{"compound": "LiMo₃O₂N₂", "space_group": "P2₁/m", "method": "DFT-r2SCAN", "net moment [μB per atom]": 0.00}
{"compound": "Sr₂₀Ge₁₁", "space_group": "Amm2", "method": "DFT-r2SCAN", "shear modulus [GPa]": 22, "Young's modulus [GPa]": 53}
{"compound": "B8 MgTe", "system": "no spin", "method": "r²SCAN+rVV10", "density [g/cm³]": 4.85, "cohesive energy [eV/atom]": 3.17, "experimental value": "MgTe (phase not stated): cohesive energy 571 kJ/mol (heats of formation); MgTe (wurtzite, P63mc): density 3.85 g/cm³"}
{"compound": "ordered Na₀.₅Li₀.₅CdAlF₆", "space_group": "I4₁/acd", "method": "r²SCAN+rVV10", "volume [Å³ per atom]": 11.6}
{"compound": "CsRb₅BaBi₄Zr₄O₁₈", "space_group": "P3m1", "method": "DFT-r2SCAN", "shear modulus [GPa]": 37, "Young's modulus [GPa]": 92}
{"compound": "Ge₃Te₂Se", "space_group": "P3̄m1", "system": "(101̄3) slab", "method": "r²SCAN+rVV10", "remark": "perhaps lowered by a distortion", "surface energy [J/m²]": 0.35}
{"compound": "Zr₆ZnN", "space_group": "P1̄", "method": "DFT-r2SCAN", "volume [Å³ per atom]": 19.7}
{"compound": "Cs₂NiW₃O₁₂", "space_group": "R32", "method": "DFT-r2SCAN", "volume [Å³ per atom]": 14.4}
{"compound": "ordered Cd₀.₀₆₂₅Zn₀.₉₃₇₅", "space_group": "P6̄m2", "method": "r²SCAN+rVV10", "shear modulus [GPa]": 39, "Young's modulus [GPa]": 100}
{"compound": "RhIr₈", "space_group": "I4/mmm", "method": "DFT-r2SCAN", "volume [Å³ per atom]": 14.1}
{"compound": "SrCa₂B₁₂O₂₁", "space_group": "Pmn2₁", "method": "DFT-r2SCAN", "net moment [μB per atom]": 0.00}
{"compound": "LiCuMgSnS₄", "space_group": "I4̄", "method": "the study of doping limits (r²SCAN, against HSE06's band edges)", "p-type doping limit above the valence-band top [eV]": 0.86, "n-type doping limit below the conduction-band bottom [eV]": 0.66, "lower doping limit [eV]": 0.66}